InAlP2:Cd (P-4m2, 12.5% of In sites, [Cd] = 1.4×10²¹ cm⁻³) (ordered alloy, periodic array of neutral dopants, at the undoped r2SCAN lattice, no spin-orbit coupling) was studied in LAK on r2SCAN geometries (remark: not checked against measurements), where its ΔE on doping of the lowest split VBM level equals -0.442 eV, its spectral weight in the lowest-energy level arising from valence band edge splitting equals 9 %, its ΔE on doping of the 2nd-lowest split VBM level equals 0.166 eV and its SW of the 2nd-lowest VBM sublevel equals 90 %.

Within G0W0@ωB97X-D3(BJ)//ωB97X-D3(BJ), gaseous AlCl(OSiMe3) (name: chloro(trimethylsiloxo)aluminium) (remark: not checked against measurements) is found to have an E_B of occupied level 7 (numbered from the HOMO, degenerate levels grouped) of 14.1 eV, an E_B of occupied level 8 (numbered from the HOMO, degenerate levels grouped) of 14.3 eV, an E_B of occupied level 9 (numbered from the HOMO, degenerate levels grouped) of 14.5 eV, an E_B of occupied level 10 (numbered from the HOMO, degenerate levels grouped) of 14.8 eV, an E_B of occupied level 11 (numbered from the HOMO, degenerate levels grouped) of 17.1 eV and an E_B of occupied level 12 (numbered from the HOMO, degenerate levels grouped) of 22.1 eV.

Mg on Zr's site next to a vacancy of O in monoclinic ZrO2 (P21/c) (charge -1, spin 1/2, on the O site with 3 Zr at a mean 2.09 Å, about C1 symmetry, nucleus: O with 3 Zr at 2.09 to 2.24 Å and 1 Mg at 2.36 Å, 4.46 Å from the atom with the most spin) was studied in r2SCAN on HSE06 geometries, where its ¹⁷O quadrupole coupling constant equals 1.29 MHz and its spin density integrated over the atom's Voronoi cell equals 0.047 electrons.

MoO2I2(ads) → MoOI2(ads) + O(ads) on Mo(110) at a CO precoverage of 10.7 nm⁻² (1.12 nm² cell) was studied in harmonic transition-state theory on RPBE//rev-vdW-DF2 (remark: the saddle has no imaginary mode on a rigid slab; may be too fast, as any rise to the separated fragments isn't counted), where its log10 of the reactive sticking probability at 300 °C, assuming no blocking by the layer equals -32.2.

Antisite mixing between the sublattices of Ru2Al3 (I4/mmm, #139) (long-range order parameter 0.00, where 1 is ordered and 0 random, begun with parallel moments, atoms at rest, averaged over directions, two spin channels in parallel) was studied in LDA + Kubo-Greenwood on PBEsol geometries (remark: not checked against measurements; spin mixing could raise it; the lattice partly rebuilt itself on relaxing; a cell changed shape, which a film might not allow; relaxed without spin), where its residual (zero-temperature) resistivity equals 210 micro-ohm cm.

Within HSE06 on r2SCAN+rVV10 geometries, wurtzite GaN with Li on 12.5% of the cation sites and P on 12.5% of the cation sites (stress-free, one quasi-random Ga36Li6P6N48 cell, lowest unconstrained path found for polarization reversal in 48 formula units) is found to have a calculated energy band gap (at the transition state) of 1.43 eV.

loss of the CH3N(CH2)CH2CH(CH3)O ligand from Ni(CH3N(CH2)CH2CH(CH3)O)* to the Ni(111) surface, leaving Ni* was studied in r2SCAN+rVV10//rev-vdW-DF2 (remark: the same calculation in rev-vdW-DF2 missed its lab check; DFT didn't follow the whole path), where its activation energy (E_a) relative to the adsorbed reactant state equals 0.56 eV.

Within B3LYP-D4/C-PCM, the second transition state in the aqueous cleavage of the Ge-Si bond of GeH2(OH)-SiH3 (a cluster model of SiGe) by water (helped by NH3) (3 further explicit waters, etchant at 1 mol/L, direct path with no adduct; at this point: H transfer) is found to have a r(Ge–Si_leaving) of 4.183 angstrom and a magnitude of the imaginary vibrational frequency of 1134 cm⁻¹.

polar orthorhombic (Pca21) ZrO2 with Ti on 12.5% of the cation sites ((111) film at 0% biaxial strain, one quasi-random Zr28Ti4O64 cell, uniform polarization reversal with oxygen crossing the cation planes, through Pbcm) was studied in GGA-PBEsol (remark: the same calculation in r2SCAN+rVV10 missed its lab check; real films switch at far lower fields), where its theoretical intrinsic coercivity from the steepest slope of the polarization-reversal path, forward equals 12.3 MV/cm and its homogeneous-switching coercive field from the path's steepest slope, backward equals 12.7 MV/cm.

Within HSE06, the Ge–C complex (Ge_Si–C_O) in alpha-quartz SiO2 (P3221, #154) (in its lowest form at each charge) (remark: not checked against measurements) is found to have a (0/-) level relative to the valence band maximum of 4.72 eV, a rate of change with pressure of E_T − E_V for the (0/-1) level of -16 meV/GPa and a d(E_C − E_T)/dp, 0/-1 level of 121 meV/GPa.

Within r2SCAN+rVV10, an unsaturated bond on a Si atom bonded to three C atoms, close to the interface of Al2O3 on 4H-SiC(0001) (0.8 Å into the 4H-SiC from interface 1, the Si face, (0001), of 4H-SiC against Al2O3, total charge 0, reaction: Si• + HCl → Si-Cl + H) (remark: one path at one site in one model; the path dips below its end; not checked against measurements) is found to have an energy change from the isolated neutral dangling bond and gaseous HCl to the final state of -0.17 eV.

Within r2SCAN on r2SCAN+rVV10 geometries, a freestanding (010)-oriented Hf0.5Zr0.5O2 thin film 6 cation layers thick, cut from the ferroelectric orthorhombic Pca2_1 phase (polar axis c, Hf and Zr in alternate planes, 2×1 cell, bare, doped with 2 N for O and 1 O vacancy per 53 Å² cell, dopants in the second cation layer) (remark: not checked against measurements) is found to have a nitrogen incorporation energy with uptake of NH3 and release of H2O of 2.647 eV per N and an E_vac offset change vs. undoped film (dopant-side face − far face) of -0.34 eV.

a regular Si-Si bond near the Si4O5N2/Si(001) interface with 2 H atoms added (0.1 Å into the amorphous Si4O5N2 from interface 2) was studied in r²SCAN (remark: one site in one model; shallow levels aren't counted), where its stable charge state throughout the Si band gap equals 0.00 e.

Vacancy-assisted Be migration in Ti5Si3 (P63/mcm, #193) (on Ti's site, paired with a vacancy of Ti) was studied in r²SCAN, where its local magnetic moment on Be in the transition state equals 0.01 μ_B, its transition-state relaxation volume equals -5.0 Å^3, its shortest Be–Si separation in the transition-state geometry equals 2.44 angstrom and its shortest Be–Ti separation in the transition-state geometry equals 2.52 angstrom.

Within r2SCAN+rVV10, the ligand transfer F* + AlCl(CH3)2 → CH3* + AlFCl(CH3), which hands CH3 to a top Sr atom (originally bonded to 7 F) on SrF2(111) (1.29 nm² cell) (remark: not checked against measurements) is found to have a reactant adsorption energy before reaction (negative means binding) of -2.03 eV, an energy of the separated products relative to the separated reactants of 1.19 eV, a ΔE_rxn (separated reactants → adsorbed products, before desorption) of -1.01 eV and a product desorption energy of 2.21 eV.

Within r2SCAN on r2SCAN+rVV10 geometries, reacted InCl3 (split into In (on W) and 3 × Cl (on W)) on adsorbate-free W (110) facet (coverage 0.88 per nm²) (remark: other products may be lower) is found to have a work function Φ of the adsorbate/substrate system of 4.44 eV.